Compound & System & Functional & Shortest Ir-Cl distance (center to ligand) [Å] & Longest Ir-Cl distance (center to ligand) [Å] & Ir-O distance [Å] & Cl-Ir-Cl angle [degrees] & Smallest Cl-Ir-O angle [degrees] & Largest Cl-Ir-O angle [degrees] \\
\hline
gaseous IrCl2(OH)⁻ & doublet, anion of: dichloro(hydroxo)iridium & ωB97X-D3(BJ) & 2.260 & 2.306 & 1.923 & 106 & 87 & 166 \\